Relaxed structures from a DFT study of an extra C atom in amorphous W36Si14N50

They can include metastable forms, forms that only their symmetry keeps from distorting, and reference structures, such as a clean host or a free molecule. Many lattices were held, and may come from another functional. Learned potentials proposed many of the starting structures, and made any amorphous part.

A cell of the glass with one added C atom (1 C, 56 N, 16 Si and 40 W atoms), relaxed in r2SCAN:
113
Lattice="11.0828 0.0322 0.0077 0.0315 11.0505 0.2128 0.0073 0.2096 10.8461" pbc="T T T"
N 4.54 7.956 0.16
Si 1.686 0.321 0.398
N 4.126 4.043 0.39
N 9.263 6.492 0.396
Si 4.652 0.405 0.509
Si 1.603 5.956 0.468
Si 7.288 9.554 0.833
N 3.224 10.534 0.768
N 9.935 1.845 0.858
W 8.493 3.363 0.932
W 3.951 6.086 0.905
Si 7.633 6.547 0.879
N 7.138 1.755 0.958
N 1.89 1.966 0.993
N 5.72 10.191 1.224
W 5.894 3.374 1.424
N 8.68 10.394 1.383
N 10.14 4.415 1.506
N 10.47 8.275 1.627
N 0.493 10.704 1.694
N 4.645 1.611 1.786
W 0.473 3.074 1.792
N 7.452 5.057 1.846
N 7.431 8.066 1.788
W 4.213 9 1.914
W 3.073 3.219 1.956
N 2.816 7.476 1.976
W 10.585 6.276 2.238
W 8.253 1.064 2.459
W 1.194 8.688 2.522
W 9.273 8.992 2.943
Si 4.823 4.966 2.963
Si 0.156 0.275 3.098
Si 5.567 0.963 3.18
N 6.612 2.354 3.333
Si 8.279 5.698 3.274
W 2.308 5.972 3.332
N 0.295 1.96 3.383
N 6.928 10.827 3.484
N 9.668 10.82 3.705
N 3.083 2.612 3.799
N 4.668 8.563 3.764
N 0.518 5.304 3.895
W 6.912 8.743 3.878
N 1.308 10.24 4.04
N 4.501 0.194 4.333
N 7.169 6.663 4.269
N 1.883 7.912 4.322
W 1.317 3.332 4.38
N 8.477 4.449 4.453
W 4.996 6.707 4.511
W 8.115 2.546 4.732
W 3.042 9.496 4.704
N 3.222 5.622 5.039
W 0.055 8.839 5.16
W 10.224 5.211 5.306
W 8.298 10.597 5.336
W 3.491 1.709 5.407
W 8.798 7.69 5.463
N 9.363 1.389 5.702
N 6.874 0.997 5.783
N 10.615 7.098 5.905
N 6.438 9.478 5.92
W 7.134 5.218 5.966
Si 5.559 10.96 5.972
W 5.958 2.966 6.228
Si 1.28 1.689 6.339
N 0.724 4.315 6.306
N 5.767 6.653 6.398
N 3.472 8.993 6.443
C 3.975 3.278 6.659
W 4.145 5.373 6.726
W 10.269 2.848 6.819
W 10.616 11.032 6.899
N 4.412 0.398 6.963
N 0.816 9.561 6.99
Si 6.393 8.154 7.066
W 2.527 10.771 7.336
N 8.647 10.596 7.483
W 8.089 1.514 7.55
N 8.085 8.002 7.574
W 9.33 6.133 7.716
N 7.587 5.292 7.925
N 6.268 2.483 7.984
N 3.136 6.527 7.993
Si 3.586 8.16 7.953
W 1.108 4.061 8.244
W 4.051 1.863 8.298
N 5.28 8.361 8.34
N 10.088 4.295 8.459
N 5.027 4.952 8.697
Si 8.448 9.354 8.73
W 0.982 1.378 8.872
N 2.575 2.901 8.993
N 10.518 6.936 8.956
N 2.728 9.276 8.964
W 0.747 9.906 9.147
Si 6.563 5.259 9.313
W 3.325 4.892 9.439
N 8.518 0.97 9.564
W 9.778 2.605 9.569
N 9.876 9.467 9.701
W 6.94 2.133 9.842
N 5.062 1.348 9.888
Si 5.888 8.19 9.897
N 7.194 9.34 9.986
N 1.252 4.923 10.102
W 10.355 5.279 10.312
N 6.598 6.668 10.327
N 6.921 4.042 10.47
W 10.935 7.928 10.673
W 2.51 8.638 10.863
W 10.196 11.22 10.869

A cell of the glass after its guest was taken out (56 N, 16 Si and 40 W atoms), relaxed in r2SCAN:
112
Lattice="11.0828 0.0322 0.0077 0.0315 11.0505 0.2128 0.0073 0.2096 10.8461" pbc="T T T"
N 4.529 7.98 0.161
Si 1.682 0.334 0.399
N 4.134 4.064 0.375
Si 1.613 5.943 0.433
N 9.259 6.473 0.366
Si 4.64 0.353 0.539
N 9.934 1.865 0.845
Si 7.626 6.542 0.849
Si 7.288 9.547 0.849
N 3.202 10.5 0.773
W 8.494 3.362 0.891
W 3.953 6.107 0.904
N 7.147 1.756 0.956
N 1.898 1.976 1.018
N 5.724 10.166 1.272
W 5.888 3.374 1.405
N 8.66 10.418 1.404
N 10.13 4.396 1.478
N 10.44 8.276 1.63
N 0.488 10.725 1.708
N 4.653 1.598 1.778
W 0.514 3.103 1.82
N 7.449 5.053 1.814
N 7.447 8.052 1.781
W 3.112 3.211 1.982
N 2.795 7.495 1.974
W 4.236 8.97 1.973
W 10.601 6.237 2.165
W 8.262 1.099 2.463
W 1.164 8.691 2.53
Si 4.855 4.97 2.942
W 9.285 9.027 2.954
Si 0.162 0.305 3.114
Si 5.565 0.982 3.186
Si 8.266 5.708 3.243
N 6.625 2.366 3.329
W 2.299 5.957 3.3
N 0.333 1.991 3.408
N 6.93 10.857 3.508
N 9.658 10.88 3.696
N 3.171 2.675 3.842
N 4.655 8.571 3.815
N 0.501 5.283 3.857
W 6.928 8.765 3.87
N 1.275 10.238 4.064
N 7.162 6.678 4.249
N 1.847 7.895 4.327
N 4.487 0.251 4.355
W 1.388 3.36 4.41
N 8.458 4.454 4.409
W 5.013 6.697 4.495
W 2.998 9.472 4.719
W 7.992 2.593 4.841
N 3.24 5.569 4.987
W 0.047 8.844 5.202
W 10.205 5.214 5.274
W 8.298 10.651 5.334
W 3.626 1.802 5.483
W 8.789 7.728 5.48
N 9.323 1.442 5.75
N 6.841 1.018 5.798
W 7.17 5.265 5.936
N 10.595 7.078 5.894
N 6.463 9.489 5.909
Si 5.564 10.953 5.955
W 5.815 3.049 6.324
N 0.701 4.336 6.27
Si 1.397 1.704 6.377
N 5.78 6.699 6.394
N 3.439 8.912 6.443
W 4.242 5.36 6.635
W 10.317 2.865 6.801
N 4.418 0.316 6.941
W 10.634 11.111 6.942
N 0.727 9.539 7.042
Si 6.399 8.182 7.075
W 2.553 10.684 7.329
N 8.663 10.62 7.493
W 8.066 1.533 7.55
N 8.091 8.029 7.59
W 9.33 6.143 7.705
N 7.596 5.298 7.91
N 6.177 2.428 8.015
N 3.177 6.467 8.025
Si 3.583 8.105 7.954
W 1.18 4.056 8.2
N 5.273 8.375 8.34
W 3.92 1.614 8.369
N 10.14 4.298 8.422
N 5.051 4.854 8.615
Si 8.453 9.376 8.748
W 0.979 1.35 8.877
N 2.639 2.928 8.926
N 10.521 6.957 8.948
N 2.693 9.217 8.955
W 0.734 9.891 9.155
Si 6.555 5.24 9.283
W 3.37 4.902 9.4
W 9.756 2.611 9.532
N 8.503 0.973 9.576
N 9.876 9.491 9.732
W 6.9 2.096 9.841
N 5.071 1.213 9.891
Si 5.875 8.197 9.898
N 7.19 9.34 9.998
N 1.265 4.911 10.063
W 10.367 5.284 10.265
N 6.566 6.653 10.309
N 6.908 4.017 10.437
W 10.936 7.912 10.685
W 2.505 8.671 10.884
W 10.185 11.249 10.891

A cell of the glass with one added C atom (1 C, 56 N, 16 Si and 40 W atoms), relaxed in r2SCAN:
113
Lattice="11.0828 0.0322 0.0077 0.0315 11.0505 0.2128 0.0073 0.2096 10.8461" pbc="T T T"
Si 1.755 6.011 0.297
Si 1.702 0.358 0.405
N 4.232 4.059 0.381
N 9.237 6.513 0.356
Si 4.66 0.419 0.566
W 4.212 6.222 0.803
N 3.227 10.54 0.791
N 9.898 1.888 0.908
W 8.48 3.412 0.936
Si 7.632 6.559 0.913
Si 7.316 9.574 0.869
N 7.136 1.791 0.986
N 1.941 1.997 1.03
N 5.741 10.209 1.251
N 8.706 10.423 1.398
W 5.886 3.423 1.456
N 10.118 4.484 1.486
N 10.496 8.258 1.647
N 1.714 4.874 1.668
N 0.503 10.744 1.7
N 4.659 1.63 1.83
W 0.496 3.102 1.773
N 7.461 8.095 1.827
N 7.434 5.065 1.878
C 2.802 7.402 1.881
W 3.076 3.288 1.985
W 4.249 9.012 1.994
W 10.485 6.304 2.359
W 8.272 1.11 2.462
W 1.208 8.712 2.544
Si 4.856 5.078 2.93
W 9.283 9.011 2.954
Si 0.156 0.311 3.103
Si 5.579 1.001 3.221
Si 8.275 5.714 3.301
N 0.256 2.008 3.362
N 6.618 2.396 3.387
W 2.323 6.033 3.396
N 6.944 10.863 3.505
N 9.679 10.838 3.723
N 3.105 2.701 3.839
N 4.706 8.595 3.822
N 0.504 5.361 3.905
W 6.934 8.764 3.911
N 1.318 10.287 4.053
N 7.195 6.69 4.309
N 1.895 7.938 4.349
N 4.497 0.256 4.387
W 1.306 3.361 4.399
N 8.503 4.477 4.484
W 5.027 6.756 4.539
W 3.036 9.546 4.713
W 8.145 2.571 4.754
N 3.262 5.702 5.168
W 0.075 8.858 5.173
W 8.302 10.638 5.343
W 10.216 5.251 5.385
W 3.527 1.799 5.457
W 8.836 7.704 5.496
N 9.368 1.407 5.725
N 6.891 1.026 5.816
N 10.663 7.133 5.921
N 6.46 9.527 5.935
W 7.155 5.242 6.03
Si 5.559 11.002 6.024
W 6.003 2.998 6.233
Si 1.287 1.732 6.331
N 0.774 4.328 6.299
N 5.778 6.688 6.435
N 3.51 9.013 6.455
N 4.062 3.313 6.657
W 4.197 5.352 6.756
W 10.25 2.874 6.869
W 10.633 11.076 6.918
N 4.423 0.471 7.014
N 0.848 9.604 6.954
Si 6.435 8.202 7.07
W 2.531 10.795 7.285
N 8.671 10.624 7.512
W 8.089 1.53 7.583
N 8.11 8.037 7.591
W 9.238 6.117 7.823
N 6.279 2.547 8.014
Si 3.682 8.231 7.979
N 7.46 5.349 8.055
N 3.465 6.542 8.137
W 1.149 4.036 8.2
N 5.359 8.481 8.348
W 4.112 1.981 8.383
N 10.155 4.303 8.48
Si 8.487 9.373 8.748
W 1.03 1.4 8.863
N 10.496 6.984 8.964
N 2.74 9.283 8.951
N 2.621 2.933 9.057
W 0.769 9.934 9.138
W 3.473 4.911 9.399
Si 6.241 5.26 9.36
N 8.537 0.999 9.59
W 9.782 2.639 9.625
N 9.913 9.503 9.719
N 1.394 5.137 9.819
N 5.062 1.355 9.93
W 6.954 2.159 9.865
Si 5.91 8.269 9.913
N 7.262 9.331 10.027
W 10.447 5.325 10.321
N 6.862 4.065 10.486
N 6.406 6.676 10.48
W 10.948 7.941 10.683
W 2.517 8.765 10.892
W 10.219 11.248 10.88
N 4.547 8.326 10.967

A cell of the glass after its guest was taken out (56 N, 16 Si and 40 W atoms), relaxed in r2SCAN:
112
Lattice="11.0828 0.0322 0.0077 0.0315 11.0505 0.2128 0.0073 0.2096 10.8461" pbc="T T T"
Si 1.689 6.119 0.178
N 4.279 3.976 0.332
Si 1.688 0.352 0.433
N 9.287 6.507 0.431
Si 4.623 0.364 0.579
N 3.186 10.488 0.814
N 9.92 1.852 0.904
W 8.514 3.403 0.933
W 4.123 6.102 0.864
Si 7.658 6.549 0.928
Si 7.276 9.55 0.876
N 7.154 1.821 0.98
N 1.922 1.999 1.01
N 5.67 10.124 1.253
N 8.66 10.424 1.39
W 5.895 3.428 1.466
N 10.285 4.5 1.466
N 2.26 5.24 1.543
N 10.47 8.275 1.69
N 0.471 10.743 1.71
N 4.648 1.603 1.815
W 0.407 2.994 1.784
N 7.451 8.084 1.843
W 3.05 3.329 1.925
N 7.481 5.038 1.887
W 4.225 8.857 1.975
W 10.485 6.369 2.427
W 8.23 1.085 2.475
W 1.121 8.739 2.585
Si 4.918 5.074 2.954
W 9.257 9.05 2.973
Si 0.136 0.281 3.128
Si 5.537 0.991 3.216
Si 8.307 5.706 3.321
N 0.266 1.96 3.421
N 6.59 2.374 3.387
W 2.438 6.191 3.366
N 6.901 10.856 3.502
N 9.642 10.872 3.727
N 3.1 2.719 3.801
N 0.624 5.353 3.837
N 4.68 8.616 3.838
W 6.914 8.761 3.936
N 1.318 10.292 4.075
W 1.309 3.363 4.34
N 7.217 6.686 4.312
N 1.931 7.951 4.325
N 4.464 0.255 4.393
N 8.522 4.468 4.509
W 5.058 6.784 4.521
W 8.116 2.573 4.738
W 3.04 9.57 4.743
N 3.297 5.773 5.163
W 0.098 8.836 5.176
W 10.292 5.268 5.319
W 3.511 1.834 5.438
W 8.277 10.649 5.361
W 8.837 7.699 5.491
N 9.351 1.42 5.716
N 6.868 1.037 5.819
W 7.165 5.24 6.036
N 10.665 7.111 5.958
N 6.432 9.544 5.955
Si 5.536 11.02 6.027
W 5.986 3.014 6.238
Si 1.268 1.746 6.316
N 0.796 4.326 6.281
N 5.779 6.689 6.437
N 3.48 9.024 6.487
N 4.04 3.337 6.631
W 4.2 5.368 6.748
W 10.241 2.882 6.865
W 10.614 11.059 6.908
N 4.4 0.508 7.005
N 0.846 9.604 6.966
Si 6.415 8.205 7.076
W 2.519 10.821 7.294
N 8.651 10.636 7.515
W 8.075 1.543 7.575
N 8.089 8.047 7.587
W 9.239 6.148 7.778
N 6.265 2.552 8.018
N 7.477 5.346 8.047
Si 3.659 8.224 8.003
N 3.443 6.529 8.139
W 1.155 4.03 8.178
W 4.133 1.979 8.421
N 5.338 8.46 8.365
N 10.167 4.321 8.469
Si 8.452 9.38 8.749
W 1.035 1.4 8.849
N 10.424 6.976 8.991
N 2.734 9.291 9
N 2.608 2.909 9.078
W 0.744 9.934 9.124
W 3.511 4.836 9.357
Si 6.267 5.259 9.367
N 8.529 1.005 9.585
W 9.778 2.638 9.595
N 9.875 9.509 9.72
N 1.41 5.127 9.808
N 5.062 1.299 9.939
W 6.954 2.167 9.861
Si 5.891 8.222 9.932
N 7.226 9.322 10.033
W 10.477 5.34 10.295
N 6.897 4.065 10.486
N 6.466 6.662 10.477
W 10.927 8.01 10.717
W 2.515 8.701 10.903
W 10.207 11.234 10.879
N 4.494 8.184 10.964
